Simulation summary

B_P^× in wurtzite BP (supercell of 36 atoms) was studied in PBE, where its mean outward displacement of first-shell atoms from the defect site equals -0.132 Å and its max. displacement of host atoms equals 0.145 Å.
V_Al^× in C16 Al2Cu (supercell of 24 atoms) was studied in PBEsol, where its mean outward displacement of first-shell atoms from the defect site equals -0.026 Å and its max. displacement of host atoms equals 0.151 Å.
Within PBE, Al_Ga^× (site 2 of 2) in indium gallium aluminum nitride (InGa2Al3N6) (space group Cm) (supercell of 36 atoms) is found to have a mean outward displacement of first-shell atoms from the defect site of -0.055 Å and a max. displacement of host atoms of 0.062 Å.
Within rev-vdW-DF2, a neutral Br vacancy (site 1 of 2) in PbBr2 (space group P63mc) (24-atom cell) is found to have a mean outward displacement of first-shell atoms from the defect site of -0.231 Å and a max. displacement of host atoms of 0.397 Å.
V_Pb^× (next to 6 Te) in Pb3MgSe2Te2 (space group R-3m) (supercell of 32 atoms) was studied in PBEsol, where its mean outward displacement of first-shell atoms from the defect site equals -0.107 Å and its max. displacement of host atoms equals 0.286 Å.
Within PBE, Si_Ge^× in ordered NiGe0.25Si0.75 (space group Pm) (supercell of 32 atoms) is found to have a mean outward displacement of first-shell atoms from the defect site of -0.045 Å and a max. displacement of host atoms of 0.064 Å.
Within r²SCAN, V_Al^× (site 1 of 4) in ordered Ga0.5Al0.5As (space group P3m1) (supercell of 48 atoms) is found to have a mean outward displacement of first-shell atoms from the defect site of -0.110 Å and a max. displacement of host atoms of 0.151 Å.
Within PBE, a neutral Ga vacancy (next to 4 P) in Ga5P2As3 (space group I-4m2) (30-atom cell) is found to have a mean outward displacement of first-shell atoms from the defect site of -0.055 Å and a max. displacement of host atoms of 0.127 Å.
V_Al^× in lanthanum iron aluminum oxide (La2FeAlO6) (space group R-3) (supercell of 40 atoms) was studied in PBEsol, where its mean outward displacement of first-shell atoms from the defect site equals 0.095 Å and its max. displacement of host atoms equals 0.140 Å.
V_O^× (next to 2 Sn) in barium zirconium tin oxide (Ba2ZrSnO6) (space group P4/mmm) (supercell of 30 atoms) was studied in r²SCAN, where its mean outward displacement of first-shell atoms from the defect site equals -0.164 Å and its max. displacement of host atoms equals 0.332 Å.
Within PBE, V_Ta^× (11-fold site) in tantalum silicide (Ta5Si3) (space group Fmmm) (supercell of 32 atoms) is found to have a mean outward displacement of first-shell atoms from the defect site of -0.041 Å and a max. displacement of host atoms of 0.234 Å.
Within LDA, V_Ti^× in TiMo intermetallic (space group Cmmm) (supercell of 32 atoms) (remark: doubtful: a label or description may not fit the structure that was computed) is found to have a mean outward displacement of first-shell atoms from the defect site of -0.033 Å.
A neutral Cd vacancy (site 5 of 5) in Cd5HgTe6 (space group P3m1) (36-atom cell) was studied in PBE, where its mean outward displacement of first-shell atoms from the defect site equals -0.201 Å and its max. displacement of host atoms equals 0.266 Å.
V_Si^× (site 6 of 6) in tin silicide (SnSi11) (space group P-4m2) (supercell of 24 atoms) was studied in PBEsol, where its mean outward displacement of first-shell atoms from the defect site equals -0.158 Å and its max. displacement of host atoms equals 1.024 Å.
Within PBE, V_Al^× (4-fold site) in BaAl4 intermetallic (space group Immm) (25-atom supercell at -3% (100) epitaxial strain) is found to have a mean outward displacement of first-shell atoms from the defect site of -0.093 Å and a max. displacement of host atoms of 0.195 Å.
Within PBE+D3(BJ), Ti_Sn^× in TiSnS3Se (space group P3m1) (supercell of 24 atoms) is found to have a mean outward displacement of first-shell atoms from the defect site of -0.098 Å and a max. displacement of host atoms of 0.141 Å.
Cu_Al^× in RuCuAl4 intermetallic (space group P4/mmm) (supercell of 24 atoms) was studied in PBE, where its mean outward displacement of first-shell atoms from the defect site equals -0.084 Å and its max. displacement of host atoms equals 0.254 Å.
V_Zn^× in double perovskite Ba2ZnWO6 (supercell of 40 atoms) was studied in r²SCAN, where its mean outward displacement of first-shell atoms from the defect site equals 0.050 Å and its max. displacement of host atoms equals 0.066 Å.
Within PBE, V_S^× (site 1 of 4) in ordered Si0.25Ge0.75S2 (space group C2) (supercell of 24 atoms) is found to have a mean outward displacement of first-shell atoms from the defect site of -0.350 Å and a max. displacement of host atoms of 0.575 Å.
A neutral Cs vacancy in Cs2RbI3 (space group I4/mmm) (30-atom cell) was studied in PBEsol, where its mean outward displacement of first-shell atoms from the defect site equals 0.181 Å and its max. displacement of host atoms equals 0.243 Å.
Within LDA, a neutral Sr vacancy in Sr2CaF6 (space group P-3m1) (36-atom cell) is found to have a mean outward displacement of first-shell atoms from the defect site of 0.145 Å and a max. displacement of host atoms of 0.175 Å.
Mo_W^× (next to 4 S and 2 Se) in ordered W0.5Mo0.5SSe (space group Pm) (supercell of 24 atoms) was studied in PBE+D3(BJ), where its mean outward displacement of first-shell atoms from the defect site equals -0.002 Å and its max. displacement of host atoms equals 0.006 Å.
Within r²SCAN, V_Ga^× (site 1 of 5) in gallium aluminum arsenide (Ga5AlAs6) (space group Pm) (supercell of 24 atoms) is found to have a mean outward displacement of first-shell atoms from the defect site of -0.118 Å and a max. displacement of host atoms of 0.173 Å.
Zn_Ge^× in ZnGeN2 (space group P3m1) (supercell of 36 atoms) was studied in PBEsol, where its mean outward displacement of first-shell atoms from the defect site equals 0.121 Å and its max. displacement of host atoms equals 0.123 Å.
V_Co^× in cobalt nickel germanide (CoNiGe4) (space group R-3m) (supercell of 24 atoms) was studied in PBEsol, where its mean outward displacement of first-shell atoms from the defect site equals -0.032 Å and its max. displacement of host atoms equals 0.098 Å.
A neutral As vacancy (site 1 of 4) in Ga3SbAs2 (space group P3m1) (48-atom cell) was studied in PBEsol, where its mean outward displacement of first-shell atoms from the defect site equals -0.358 Å and its max. displacement of host atoms equals 0.734 Å.
A neutral Ge vacancy in GeO2 (space group P43212) (24-atom cell) was studied in PBE, where its mean outward displacement of first-shell atoms from the defect site equals -0.366 Å and its max. displacement of host atoms equals 0.628 Å.
V_Nb^× in titanium niobium molybdenum silicide (TiNb2MoSi8) (space group C222) (supercell of 24 atoms) was studied in r²SCAN, where its mean outward displacement of first-shell atoms from the defect site equals -0.080 Å and its max. displacement of host atoms equals 0.225 Å.
V_Mo^× in titanium molybdenum silicide (TiMoSi4) (space group P2/c) (supercell of 24 atoms) was studied in r²SCAN (remark: doubtful: the result may have an error that comes from the set-up or the analysis), where its mean outward displacement of first-shell atoms from the defect site equals -0.037 Å.
A neutral Co vacancy in Ta2CoNiSi2 (space group R3m) (24-atom cell) was studied in PBEsol, where its mean outward displacement of first-shell atoms from the defect site equals -0.135 Å and its max. displacement of host atoms equals 0.412 Å.
Within PBEsol, V_O^× in cadmium oxide (CdO) (space group Imm2) (32-atom supercell at -1% (110) epitaxial strain) is found to have a mean outward displacement of first-shell atoms from the defect site of -0.264 Å and a max. displacement of host atoms of 0.282 Å.
Within PBEsol, V_Ge^× (next to 3 Si and 1 Sn) in SnGeSi (space group P3m1) (supercell of 24 atoms) is found to have a mean outward displacement of first-shell atoms from the defect site of -0.544 Å and a max. displacement of host atoms of 2.259 Å.